crystal & symmetry & case & functional & E$_{vac}$ − E$_{CBM}$ [eV] \\
\hline
BiAuCa$_2$ & Fm$\bar{3}$m & (110) surface plane, 10.6 Å film & HSE06 & 2.95 \\